crystal, space group, theory, result
In2KPTe2, No. 115, r²SCAN+rVV10, modulus of rigidity 15 GPa; Young's modulus E 40 GPa
Hf3O8Pb, No. 71, r2SCAN meta-GGA, me* 0.45 m₀
Co9Al7, Pm-3m, r2SCAN meta-GGA, modulus of rigidity 120 GPa; Young's modulus E 295 GPa
Co2Fe3Rh3, No. 166, r2SCAN meta-GGA, formation enthalpy -0.15 eV/atom
GaIn5Sn, No. 57, r2SCAN meta-GGA, crystal density 7.06 g/cm^3; cohesive energy 2.54 eV/atom; density of states at the Fermi energy 0.43 per eV per atom
BeSiP2, Pca21, HSE06 hybrid DFT, calculated minimum direct energy gap 2.10 eV
Hf3SnO8, P-43m, DFT (PBEsol), crystal density 9.86 g/cm^3; E_compound − E_competing phases 53 meV atom⁻¹
PbPdTi, No. 216, r2SCAN meta-GGA, V/N 20.5 A^3/atom